F interstitial migration in rutile germanium(IV) oxide (singly negative) was studied in RPA+ on HSE06's orbitals (remark: this method missed its lab check), where its migration barrier along [0 0 1] equals 0.07 eV.
Within r²SCAN, the monoclinic BaMg₃Ge₂ (010) surface (#12) (BaMg₃Ge₂ termination above BaMg₃Ge₂) is found to have an isotropic surface stress f (tensile positive) of 0.7 N/m.
A substitutionally disordered alloy of Pb₀.₇₅₆Sn₀.₂₄₄Se (#225) was studied in r²SCAN+rVV10, where its alloy formation energy relative to the end members equals 3.2 meV atom⁻¹, its interaction parameter of mixing Ω_mix equals 0.035 eV per shared site, its mass density equals 7.72 g/cc and its relative volume deviation from Vegard's law equals 0.3 %.
Within HSE06, the point defect Clᵢ in diamond cubic elemental silicon is found to have a donor level (+/0) above E_v of 1.07 eV and a donor level (+/0) below E_c of 0.07 eV.
The (101) surface of PdO2 (P42/mnm) (ending in O over Pd) was studied in r²SCAN, where its work function φ equals 6.5 eV.
Within r²SCAN, the monoclinic BaCaGaF₇ (111) surface (#13) (4 F termination above 3 F, from the bulk band edges) is found to have a CBM depth below vacuum of 1.7 eV.
Within r²SCAN with HSE06 band edges, the point defect C_{Al} in alpha-aluminum(III) oxide (#167) is found to have a number of unpaired electrons per defect of charge +1 of 0.00, a number of unpaired electrons per defect of charge 0 of 1, a number of unpaired electrons per defect of charge -1 of 0.00, a number of unpaired electrons per defect of charge -2 of 1 and a number of unpaired electrons per defect of charge -3 of 0.00.
Within r²SCAN+U, the trigonal Mn₂TiO₆ (10-11) surface (#162) (O termination above O and Mn, from the bulk band edges) is found to have a CBM depth below vacuum of 5.7 eV.
Li on Zn's site in BaSrZn2O2Se2 (P3m1) (site 1c at 2/3 1/3 0.77) was studied in r²SCAN with HSE06 band edges (remark: further charges may be stable), where its acceptor level (0/-) above E_v equals 0.67 eV and its acceptor level (0/-) below E_c equals 2.47 eV.
the cubic Ag₃TaTe₄ (110) surface (#215) (a half-occupied layer of Ag₂Te₂ termination above AgTaTe₂, from the bulk band edges) was studied in r²SCAN+rVV10, where its CBM depth below vacuum equals 3.1 eV.
Within r²SCAN+rVV10 with HSE06 band edges, the point defect In_{Sn} in orthorhombic HfSnS₃ (#62) (in the growth that favours it most) is found to have a formation energy (charge +1, Fermi level at VBM) of 0.40 eV, a formation energy (charge 0, Fermi level at VBM) of 0.87 eV and a formation energy (charge -1, Fermi level at VBM) of 1.63 eV.
Within r²SCAN, a self-trapped hole (STH) in hafnon (hafnium(IV) silicate) is found to have an E_ST of 0.36 eV, a trap level above the valence band edge of 1.36 eV and a lattice deformation energy of 1.00 eV.